When pyrite-type MgSe$_2$ [Pa$\bar{3}$] is calculated with ensemble Monte Carlo (on r2SCAN's valleys corrected by HSE06), the drift velocity of electrons in an electric field of 100 kV/cm is 0.21 10⁷ cm/s. When Zn2SiTe4 [I-42m] is calculated with ensemble Monte Carlo (on r2SCAN's valleys corrected by HSE06), the drift velocity of electrons in an electric field of 100 kV/cm is 0.50 10⁷ cm/s. We ran ensemble Monte Carlo (on r2SCAN's valleys corrected by HSE06) on tetragonal BeZnSi$_2$As$_4$ [I$\bar{4}$] and found that its drift velocity of electrons in an electric field of 100 kV/cm is 1.05 10⁷ cm/s. We ran ensemble Monte Carlo (on r2SCAN's valleys corrected by HSE06) on monoclinic ordered ZnSiAs$_{1.5}$P$_{0.5}$ [C2] and found that its drift velocity of electrons in an electric field of 100 kV/cm is 0.87 10⁷ cm/s. We ran ensemble Monte Carlo (on r2SCAN's valleys corrected by HSE06) on orthorhombic CuAlSeS [I2$_1$2$_1$2$_1$] and found that its drift velocity of electrons in an electric field of 100 kV/cm is 1.33 10⁷ cm/s. When tetragonal MgGeP$_2$ [I$\bar{4}$2d] is calculated with ensemble Monte Carlo (on r2SCAN's valleys corrected by HSE06), the drift velocity of electrons in an electric field of 100 kV/cm is 0.86 10⁷ cm/s. We ran ensemble Monte Carlo (on r2SCAN's valleys corrected by HSE06) on YAsTe [Pnma] and found that its drift velocity of electrons in an electric field of 100 kV/cm is 0.42 10⁷ cm/s. When ZnAl2Se4 [I-4] is calculated with ensemble Monte Carlo (on r2SCAN's valleys corrected by HSE06), the drift velocity of electrons in an electric field of 100 kV/cm is 1.31 10⁷ cm/s. When tetragonal ZnBeSi$_2$N$_4$ [I$\bar{4}$] is calculated with ensemble Monte Carlo (on r2SCAN's valleys corrected by HSE06), the drift velocity of electrons in an electric field of 100 kV/cm is 1.66 10⁷ cm/s. We ran ensemble Monte Carlo (on r2SCAN's valleys corrected by HSE06) on monoclinic ZnBe$_2$Se$_3$ [Cc] and found that its drift velocity of electrons in an electric field of 100 kV/cm is 1.32 10⁷ cm/s.